{"compound": "Pb6Sn(CO3)7", "space_group": "P1, triclinic", "system": "treated as non-magnetic", "method": "r2SCAN", "formation energy [eV/atom]": -1.5}
{"compound": "Ca3Tl2Pb7H4", "space_group": "P4/mmm, tetragonal", "method": "r²SCAN+rVV10", "formation energy [eV/atom]": -0.3}